Simulation summary

Q: What does HSE06 give for Cs4Ca2Cl4IBr3 (Amm2)?
A: The computed smallest direct gap is 5.460 eV.